Computed values

| compound | symmetry | theory | heat of formation [eV per atom] |
|---|---|---|---|
| Ag1 Br7 Cs2 | I4/mmm | MS1 | -1.0 |